Within r2SCAN+rVV10, a slab model of the orthorhombic Pca21 ZrO2 (001) surface (free-standing, 6 cation layers) (polarized along c, with F⁻ and H⁺ adsorbed on the positive and negative surfaces respectively, each at a coverage of 1 per 27 Å²) (remark: not checked against measurements) is found to have an effective co-ordination number of cation layer 1, counting inwards from the face with positive bound polarisation charge of 5.4, an effective co-ordination number of cation layer 2, counting inwards from the face with positive bound polarisation charge of 6.9, an effective co-ordination number of cation layer 3, counting inwards from the face with positive bound polarisation charge of 6.8, an effective co-ordination number of cation layer 4, counting inwards from the face with positive bound polarisation charge of 6.8, an effective co-ordination number of cation layer 5, counting inwards from the face with positive bound polarisation charge of 6.6 and an effective co-ordination number of cation layer 6, counting inwards from the face with positive bound polarisation charge of 5.7.

Within r2SCAN+rVV10, a slab model of the orthorhombic Pca21 HfO2 (101) surface (free-standing, 8 cation layers) (polarization along c, 2 F⁻ adsorbed on the positive surface and 2 O replaced by F on the negative surface per 36 Å² cell) (remark: not checked against measurements; it may have no barrier to the lower form; only metastable) is found to have an effective co-ordination number of cation layer 1, counting inwards from the face with positive bound polarisation charge of 5.3, an effective co-ordination number of cation layer 2, counting inwards from the face with positive bound polarisation charge of 6.9, an effective co-ordination number of cation layer 3, counting inwards from the face with positive bound polarisation charge of 6.7, an effective co-ordination number of cation layer 4, counting inwards from the face with positive bound polarisation charge of 6.9, an effective co-ordination number of cation layer 5, counting inwards from the face with positive bound polarisation charge of 6.5 and an effective co-ordination number of cation layer 6, counting inwards from the face with positive bound polarisation charge of 6.4.

Within r2SCAN+rVV10, an M-phase (P21/c) Hf0.5Zr0.5O2 (-101) film with 3 layers of metal ions and vacuum on both sides (plane-by-plane Hf/Zr ordering, uncovered surfaces) (remark: not checked against measurements; the film left that phase as it relaxed, and what it became depends on the search) is found to have an ECN of cation layer 1 from each surface, averaged over the two sides of 5.1 and an ECN of cation layer 2 from each surface, averaged over the two sides of 6.7.